| formula | theory | remark | result |
|---|---|---|---|
| NbSe<sub>2</sub> (0001) (P6<sub>3</sub>/mmc)/Y<sub>2</sub>SiO<sub>5</sub> (10-1) (C2/c) interface | r2SCAN+rVV10 | - | shortest distance across 2.95 Å; interface dipole -0.61 eV |
| a-Mg<sub>2</sub>Sc<sub>2</sub>O<sub>5</sub> on 4H-SiC | DFT (r2SCAN) | a learned potential made the glass | insulator density 3.302 g/cm³; insulator's optical permittivity 3.541 |
| PdCu on CdSe(0001) | DFT (r2SCAN) | - | interface energy 0.52 J/m² |
| GaSb/Al0.4375Ga0.5625Sb on GaSb(110) | HSE06 + SOC | - | electron barrier from the first layer into the second 0.334 eV; hole barrier from the first layer into the second 0.180 eV; calculated first layer's gap 0.593 eV; calculated second layer's gap 1.107 eV |
| Pnma Sb2Se3(100) on F-43m CuI(100) | r2SCAN+rVV10 | - | work of separation 0.23 J/m²; shortest distance across 2.33 Å; interface dipole -0.83 eV |
| Hf(0001) on BeO(10−10) (wurtzite structure) | r2SCAN+rVV10 | - | spacing 2.23 Å |
| HgCdTe<sub>2</sub> (100) (P-4m2) [zincblende (110)]/CdTe (110) (F-43m) heterostructure, coincidence cell 2 | r2SCAN+rVV10 with dielectric-dependent hybrid r2SCAN band edges | not checked against measurements | valence offset (film less substrate) 0.33 eV; conduction offset (film less substrate) -0.79 eV |
| Pnma NiGe(001) on P63/mmc SrCuAs(10-10) | r2SCAN+rVV10 | - | shortest distance across 2.38 Å; interface dipole 0.95 eV |
| P-6m2 LiPd(10-10) on Ia-3 Ho2O3(110) | r2SCAN+rVV10 | this method failed a lab check: work of separation | work of separation 1.59 J/m² |
| CdTe (111)B (F-43m)/MoS<sub>2</sub> (0001) (P6<sub>3</sub>/mmc) heterostructure | r2SCAN+rVV10 with HSE06 band edges | - | valence offset (film less substrate) 0.63 eV; conduction offset (film less substrate) 0.48 eV |
| V3Ir on BP(110) | DFT (r2SCAN) | - | interface energy 1.56 J/m² |
| YTaO<sub>4</sub> (001) (P2/c)/ZnO (11-20) (P6<sub>3</sub>mc) heterostructure | r2SCAN+rVV10 with HSE06 band edges | - | valence offset (film less substrate) -0.56 eV; conduction offset (film less substrate) 2.55 eV |